Compound & Space group & Case & Functional & Result & observed \\
\hline
Ti$_{3}$C$_{2}$Ge & P6$_{3}$/mmc, #194 & +0.8% (0001) biaxial strain & PBEsol & unit-cell edge length a 3.092 Å; cell length c 17.63 Å; density 5.466 g cm⁻³; ⟨d$_{NN}$⟩ 2.209 Å; min. Ge–1NN distance 2.732 Å; largest Ge–ligand distance in the first coordination shell 3.092 Å & unstrained Ti3C2Ge (P63/mmc): a = 3.07, c = 17.76 Å, density 5.55 g/cm³ (theoretical density from lattice parameters) \\
CuNiSe$_{2}$S$_{2}$ & P2/m, #10 & +1.5% strain along [001], no Poisson relaxation & PBE & density of states within about 0.2 eV of the Fermi energy 0.585 states/eV per atom & - \\
ordered W$_{0.5}$Mo$_{0.5}$ & Cmmm, #65 & - & PBEsol & bulk modulus K 304 GPa & - \\
TiSiO4 & Cmmm & +1% biaxial strain in the (010) plane & PBE & hole conductivity effective mass (directional harmonic mean) 1.877 m₀; ΔE vs. the undeformed cell 4.146 meV atom⁻¹; average in-plane stress (σ$_{xx}$ + σ$_{yy}$)/2 (tensile > 0) 6.921 GPa & - \\